Simulation summary

Crystal	System	Method	Remark	Initial-state chemical shift of the O 1s binding energy from its mean in the defect-free film [eV]	O 1s BE shift (initial state only, same atom, defective minus pristine) [eV]
amorphous InGaZnO4 (cooled at 270 K/ps)	O atom (bonded to 3 Ga; to 2 Ga without the defect; 2.74 Å from the defect) at an O vacancy holding one H (charge -1; as H on metal; the missing O was bonded to 1 In and 2 Ga; nearest metals Ga at 1.7 Å, Ga at 1.8 Å, In at 2.5 Å, Ga at 3.4 Å and Zn at 3.4 Å)	r²SCAN	not checked against measurements; a learned potential made the glass; metals trap two of the electrons, and in HSE06 such forms are almost never as stable as charge +1; includes a lasting rearrangement of the glass; without the cell's charged background, about 0.2 eV higher per unit of positive charge; with the core hole its sign may differ	0.16	0.44
amorphous In-Ga-Zn oxide (In:Ga:Zn = 2:2:1)	O atom (bonded to 2 In and 1 Zn; 3.06 Å from the defect) at interstitial H (charge +1; as a hydroxyl; nearest metals Ga at 2.4 Å, Zn at 2.6 Å, In at 2.7 Å, Ga at 2.8 Å and In at 2.9 Å)	r²SCAN	not checked against measurements; a learned potential made the glass; without the cell's charged background, about 0.2 eV higher per unit of positive charge; with the core hole its sign may differ	-0.11	-0.04
amorphous In-Ga-Zn-O (In:Ga:Zn = 3:1:1)	O atom (bonded to 3 In and 1 Zn; 3.98 Å from the defect) at interstitial H (charge +1; as a hydroxyl; nearest metals In at 2.4 Å, In at 2.8 Å, Zn at 2.8 Å, In at 2.8 Å and In at 2.9 Å)	r²SCAN	not checked against measurements; a learned potential made the glass; without the cell's charged background, about 0.2 eV higher per unit of positive charge; with the core hole its sign may differ	-0.47	0.27
amorphous In-Ga-Zn oxide (In:Ga:Zn = 10:1:1)	O atom (bonded to 4 In; 3.29 Å from the defect) at an O vacancy holding two H (charge +2; as one H on metal and a hydroxyl; the missing O was bonded to 3 In; nearest metals In at 1.8 Å, In at 2.3 Å, In at 2.3 Å, In at 3.2 Å and In at 3.6 Å)	r²SCAN	not checked against measurements; a learned potential made the glass; without the cell's charged background, about 0.2 eV higher per unit of positive charge; with the core hole its sign may differ	0.22	0.19
amorphous oxide of In and Ga in the atomic ratio 3:1	O atom (bonded to 3 In; 2.81 Å from the defect) at interstitial H (charge +1; as a hydroxyl; nearest metals In at 2.5 Å, In at 2.7 Å, In at 2.7 Å, In at 2.9 Å and In at 3.0 Å)	r²SCAN	not checked against measurements; a learned potential made the glass; includes a lasting rearrangement of the glass; without the cell's charged background, about 0.2 eV higher per unit of positive charge; with the core hole its sign may differ	-0.28	-0.03
amorphous oxide of In and Zn in the atomic ratio 1:1	O atom (bonded to 3 In and 1 Zn; 2.49 Å from the defect) at an O vacancy holding one H (charge -1; as H on metal; the missing O was bonded to 4 In; nearest metals In at 1.9 Å, In at 2.1 Å, In at 2.3 Å, In at 2.6 Å and Zn at 3.1 Å)	r²SCAN	not checked against measurements; a learned potential made the glass; it may ionize in a larger cell; metals trap two of the electrons, and in HSE06 such forms are almost never as stable as charge +1; without the cell's charged background, about 0.2 eV higher per unit of positive charge; with the core hole its sign may differ	0.23	0.13
amorphous In-Ga-Zn oxide (In:Ga:Zn = 2:1:1)	O atom (bonded to 3 In; 3.85 Å from the defect) at interstitial H (charge -1; as a hydroxyl; nearest metals Zn at 2.5 Å, Zn at 2.6 Å, Ga at 2.7 Å, In at 2.8 Å and Ga at 3.0 Å)	r²SCAN	not checked against measurements; a learned potential made the glass; the structure isn't a minimum in HSE06; metals trap two of the electrons, and in HSE06 such forms are almost never as stable as charge +1; includes a lasting rearrangement of the glass; without the cell's charged background, about 0.2 eV higher per unit of positive charge; with the core hole its sign may differ	-0.26	0.13
amorphous oxide of In and Zn in the atomic ratio 1:2	O atom (bonded to 2 In and 2 Zn; 2.95 Å from the defect) at an O vacancy holding one H (charge +1; as H on metal; the missing O was bonded to 3 In and 1 Zn; nearest metals Zn at 2.1 Å, In at 2.1 Å, In at 2.6 Å, In at 3.1 Å and In at 3.2 Å)	r²SCAN	not checked against measurements; a learned potential made the glass; without the cell's charged background, about 0.2 eV higher per unit of positive charge; with the core hole its sign may differ	0.20	0.12
amorphous oxide of Ga and Zn in the atomic ratio 2:1	O atom (bonded to 2 Ga and 2 Zn; 3.84 Å from the defect) at an O vacancy holding two H (charge +2; as one H on metal and a hydroxyl; the missing O was bonded to 3 Ga; nearest metals Ga at 1.6 Å, Ga at 2.0 Å, Ga at 2.3 Å, Zn at 3.1 Å and Ga at 3.2 Å)	r²SCAN	not checked against measurements; a learned potential made the glass; without the cell's charged background, about 0.2 eV higher per unit of positive charge; with the core hole its sign may differ	-0.11	0.03
amorphous form of Ga$_2$O$_3$	O atom (neighbours Ga at 1.95 Å (which has 3 O), Ga at 1.97 Å (5 O), Ga at 2.00 Å (4 O), Ga at 2.10 Å (5 O); 2.22 Å from the defect) at an O vacancy (charge 0; the missing O was bonded to 3 Ga; nearest metals Ga at 1.6 Å, Ga at 1.6 Å, Ga at 1.9 Å, Ga at 3.4 Å and Ga at 3.5 Å)	r²SCAN	not checked against measurements; a learned potential made the glass; with the core hole its sign may differ	1.00	0.97
amorphous In-Ga-Zn oxide (In:Ga:Zn = 1:1:2)	O atom (bonded to 1 In and 3 Zn; 3.89 Å from the defect) at interstitial H (charge +1; as a hydroxyl; nearest metals Zn at 2.3 Å, In at 2.6 Å, In at 2.8 Å, Ga at 2.8 Å and Zn at 3.3 Å)	r²SCAN	not checked against measurements; a learned potential made the glass; without the cell's charged background, about 0.2 eV higher per unit of positive charge; with the core hole its sign may differ	0.00	0.02
amorphous oxide of Ga and Zn in the atomic ratio 1:1	O atom (bonded to 2 Ga and 1 Zn; 3.49 Å from the defect) at interstitial H (charge -1; as a hydroxyl; nearest metals Zn at 2.3 Å, Ga at 2.3 Å, Ga at 2.5 Å, Ga at 3.2 Å and Zn at 3.3 Å)	r²SCAN	not checked against measurements; a learned potential made the glass; it may ionize in a larger cell; metals trap two of the electrons, and in HSE06 such forms are almost never as stable as charge +1; includes a lasting rearrangement of the glass; without the cell's charged background, about 0.2 eV higher per unit of positive charge; with the core hole its sign may differ	-0.55	-0.05
amorphous In-Ga-Zn oxide (In:Ga:Zn = 1:1:4)	O atom (bonded to 1 Ga and 3 Zn; 2.97 Å from the defect) at an O vacancy holding one H (charge -1; as H on metal; the missing O was bonded to 2 Ga and 1 Zn; nearest metals Ga at 1.8 Å, Zn at 1.9 Å, Ga at 2.7 Å, Ga at 3.1 Å and Ga at 3.4 Å)	r²SCAN	not checked against measurements; a learned potential made the glass; it may ionize in a larger cell; metals trap two of the electrons, and in HSE06 such forms are almost never as stable as charge +1; without the cell's charged background, about 0.2 eV higher per unit of positive charge; with the core hole its sign may differ	-0.14	-0.05
amorphous oxide of In and Ga in the atomic ratio 2:1	O atom (bonded to 3 In; 2.92 Å from the defect) at an O vacancy holding one H (charge -1; as H on metal; the missing O was bonded to 2 In and 1 Ga; nearest metals In at 1.4 Å, In at 1.9 Å, Ga at 2.2 Å, In at 3.4 Å and In at 3.4 Å)	r²SCAN	not checked against measurements; a learned potential made the glass; metals trap two of the electrons, and in HSE06 such forms are almost never as stable as charge +1; without the cell's charged background, about 0.2 eV higher per unit of positive charge; with the core hole its sign may differ	-0.60	-0.20
amorphous In-Ga-Zn-O (In:Ga:Zn = 1:3:2)	O atom (bonded to 1 In and 2 Ga; 2.09 Å from the defect) at an O vacancy (charge +2; the missing O was bonded to 2 In and 1 Zn; nearest metals In at 2.2 Å, In at 2.5 Å, Zn at 2.7 Å, Ga at 3.4 Å and Ga at 3.5 Å)	r²SCAN	not checked against measurements; a learned potential made the glass; includes a lasting rearrangement of the glass; without the cell's charged background, about 0.2 eV higher per unit of positive charge; with the core hole its sign may differ	0.19	0.36